[harmonic transition-state theory on rev-vdW-DF2] H-transfer step from adsorbed CH3CH to the Ru(10-11) surface, CH3CH* → CH2CH* + H* (remark: this method missed its lab check on barriers): log10 of the forward rate constant in s⁻¹ (200 °C) = 9.7, log10 of the forward rate constant in s⁻¹ (300 °C) = 10.2, log10 of the forward rate constant in s⁻¹ (400 °C) = 10.5, log10 of the backward rate constant in s⁻¹ (300 °C, per site at unit coverages) = 7.5
[harmonic transition-state theory on optB88-vdW//rev-vdW-DF2] reaction Ir(acac)* + O* → Ir(CH3C(O)CC(CH3)O)* + OH* on Ir(111), acac: acetylacetonate (remark: the same calculation in rev-vdW-DF2 missed its lab check on barriers): log10 of the forward rate constant in s⁻¹ (200 °C, per site at unit coverages) = 5.1, log10 of the forward rate constant in s⁻¹ (300 °C, per site at unit coverages) = 6.6, log10 of the forward rate constant in s⁻¹ (400 °C, per site at unit coverages) = 7.7, log10 of the backward rate constant in s⁻¹ (300 °C, per site at unit coverages) = 7.9
[harmonic transition-state theory on optB88-vdW//rev-vdW-DF2] the reaction CHCHCHCHCHO* → CHCHCHCHCO* + H* on Rh(111) (remark: the same calculation in rev-vdW-DF2 missed its lab check on barriers): log10 of the forward rate constant in s⁻¹ (200 °C) = 9.8, log10 of the forward rate constant in s⁻¹ (300 °C) = 10.4, log10 of the forward rate constant in s⁻¹ (400 °C) = 10.8, log10 of the backward rate constant in s⁻¹ (300 °C, per site at unit coverages) = 6.2
[harmonic transition-state theory on rev-vdW-DF2] CCCHCCC(ads) → CHCCC(ads) + C2(ads) on Mo(321) (remark: this method missed its lab check on barriers): log10 of the forward rate constant in s⁻¹ (200 °C) = 7.1, log10 of the forward rate constant in s⁻¹ (300 °C) = 8.1, log10 of the forward rate constant in s⁻¹ (400 °C) = 8.9, log10 of the backward rate constant in s⁻¹ (300 °C, per site at unit coverages) = 1.3
[harmonic transition-state theory on rev-vdW-DF2] reaction Ti(CH3CH(CH3)O)4* + H* → Ti(CH3CH(CH3)O)3* + CH3CH(CH3)OH* on Si-terminated C54-TiSi2(111) (remark: this method missed its lab check on barriers; the saddle is only one stage's, and another may be higher; DFT didn't follow the whole path): log10 of the forward rate constant in s⁻¹ (200 °C, per site at unit coverages) = -4.1, log10 of the forward rate constant in s⁻¹ (300 °C, per site at unit coverages) = -1.0, log10 of the forward rate constant in s⁻¹ (400 °C, per site at unit coverages) = 1.2, log10 of the backward rate constant in s⁻¹ (300 °C, per site at unit coverages) = 3.3